Zn₂Ag₉Sr₃ (Immm) by v2-sregTM -> density of states within about 0.4 eV of the Fermi level 0.392 states/eV per atom